Calculated properties

β-brass (CuZn) (Pm-3m) by DFT-PBE -> D(E) averaged from about 0.2 eV below to about 0.2 eV above E_F 0.241 states/eV per atom, average Fermi velocity 13.71 10⁵ m/s
Fe2Ni2N (P4/mmm), +2.4% biaxial strain in the (001) plane, other dimensions held by DFT-PBE -> D(E) averaged from about 0.2 eV below to about 0.2 eV above E_F 0.911 states/eV per atom, spin polarization around the Fermi energy -65.93 %, largest local spin magnetic moment μ_spin 2.790 Bohr magnetons, E_strained − E_unstrained 17.15 meV per atom, ⟨σ_∥⟩ (tension positive) 9.989 GPa
MoRuCuAl6 (I4mm) by DFT-PBE -> D(E) averaged from about 0.2 eV below to about 0.2 eV above E_F 0.394 states/eV per atom
NdS (Fm-3m), -1.2% [001] uniaxial strain by DFT-PBEsol -> D(E) averaged from about 0.2 eV below to about 0.2 eV above E_F 1.067 states/eV per atom, average Fermi velocity 2.073 10⁵ m/s, spin polarization around the Fermi energy 79.16 %, largest local spin magnetic moment μ_spin 3.790 Bohr magnetons
Co2Pd (I4/mcm), at the lattice parameters of Co2Cu by DFT-PBEsol -> D(E) averaged from about 0.2 eV below to about 0.2 eV above E_F 1.127 states/eV per atom, spin polarization around the Fermi energy -67.35 %, largest local spin magnetic moment μ_spin 1.753 Bohr magnetons
MgReSbBi (I4/mmm) by DFT-PBEsol (remark: doubtful) -> D(E) averaged from about 0.2 eV below to about 0.2 eV above E_F 0.783 states/eV per atom
TiWGe (P-62m), (11-20) in-plane biaxial strain of +1% by revPBE -> D(E) averaged from about 0.2 eV below to about 0.2 eV above E_F 0.868 states/eV per atom
NbMo (Cmmm) by DFT (LDA) -> D(E) averaged from about 0.2 eV below to about 0.2 eV above E_F 0.588 states/eV per atom, average Fermi velocity 8.172 10⁵ m/s
HfTiMoN3 (I4mm) by PBE+SOC (remark: doubtful: the k-mesh, or the interpolation on it, may be too coarse) -> D(E) averaged from about 0.2 eV below to about 0.2 eV above E_F 0.402 states/eV per atom
ScSn3Si4 (Pm-3m), (001) in-plane biaxial strain of +1.5% by DFT (LDA) -> D(E) averaged from about 0.2 eV below to about 0.2 eV above E_F 0.610 states/eV per atom
IrCoGe (P6_3/mmc) by DFT-r2SCAN -> D(E) averaged from about 0.2 eV below to about 0.2 eV above E_F 0.635 states/eV per atom
Pt3Cd3In2 (Pmm2), at the lattice parameters of Pt3Cd3Ge2 by DFT-PBE -> D(E) averaged from about 0.2 eV below to about 0.2 eV above E_F 0.310 states/eV per atom
ordered Ta0.5Nb0.5N (C2/m) by DFT-PBEsol -> D(E) averaged from about 0.2 eV below to about 0.2 eV above E_F 0.323 states/eV per atom
La3Tl (Pm-3m), -1.2% biaxial strain in the (001) plane by DFT-r2SCAN -> D(E) averaged from about 0.2 eV below to about 0.2 eV above E_F 1.296 states/eV per atom, average Fermi velocity 2.919 10⁵ m/s, E_strained − E_unstrained 1.174 meV per atom, ⟨σ_∥⟩ (tension positive) -0.647 GPa
Pb3Ge5 (C222) by DFT (LDA) -> D(E) averaged from about 0.2 eV below to about 0.2 eV above E_F 0.478 states/eV per atom
CoNi3Si4 (R3), +2% [0001] uniaxial strain, lateral dimensions fixed by DFT-r2SCAN -> D(E) averaged from about 0.2 eV below to about 0.2 eV above E_F 0.255 states/eV per atom, E_strained − E_unstrained 4.472 meV per atom, axial stress under uniaxial loading (tensile positive) 6.389 GPa